DFT results

According to r2SCAN, Cd2PbRb2S4 [C2/m] (remark: without LO-TO splitting) has a highest optical phonon frequency at Γ of 294 cm⁻¹.
According to r2SCAN, GaIn3Sb4 [P-43m] (remark: without LO-TO splitting) has a highest optical phonon frequency at Γ of 193 cm⁻¹.
At the PBEsol level, PbSrF6 [Fm-3m] (at the lattice parameters of SrThF6) (remark: without LO-TO splitting) shows a highest optical phonon frequency at Γ of 478 cm⁻¹.
At the HSE06 level, SrMgPt2Al [I-4m2] (remark: without LO-TO splitting) shows a highest optical phonon frequency at Γ of 305 cm⁻¹.
According to r2SCAN, Ge2CdS2Te [P3m1] (remark: without LO-TO splitting) has a highest optical phonon frequency at Γ of 239 cm⁻¹.
At the PBEsol level, Pt4Sc2Mg2B [I4/mmm] (remark: without LO-TO splitting) shows a highest optical phonon frequency at Γ of 595 cm⁻¹.
At the PBEsol level, MoRbF6 [R-3] (remark: without LO-TO splitting) shows a highest optical phonon frequency at Γ of 658 cm⁻¹.
According to PBEsol, Al3InN3As [R3m] ((0001) in-plane biaxial strain of -0.75%) (remark: doubtful: the k-mesh, or the interpolation on it, may be too coarse; without LO-TO splitting) has a highest optical phonon frequency at Γ of 751 cm⁻¹.